Compound & System & Method & Remark & Result \\
\hline
abstraction reaction O + Cu(acac)2 → OH + Cu(CH3C(O)CHC(CH2)O)(acac) (gas phase) & acac: acetylacetonate & ωB97X-D3(BJ) & - & Hirshfeld charge on the Cu in the first product 0.65 e; O-H distance (new bond in the second product) 0.98 Å; O-H Mayer bond order (new bond in the second product) 0.99; Hirshfeld charge on the O in the second product -0.17 e \\
hydroxylated monoclinic HfO2(-111), with 2.3 terminal OH, 2.3 bridging OH and 2.3 H2O per nm² & N atom (in C8H25N4Sn; bonded to H, 2 C and Sn) of reacted Sn(NMe2)4 (turned into C8H25N4Sn (with H from the slab, on Hf and O)), coverage 0.76 per nm² & r2SCAN ΔSCF on r2SCAN+rVV10 geometries & not checked against measurements; other products may be lower & core-level N 1s binding-energy shift (relative to N bonded to 2 C and Sn in gaseous Sn(NMe2)4) 1.47 eV; initial-state part of the N 1s shift (relative to N bonded to 2 C and Sn in gaseous Sn(NMe2)4) 1.91 eV; final-state (screening) part of the N 1s shift (relative to N bonded to 2 C and Sn in gaseous Sn(NMe2)4) -0.44 eV \\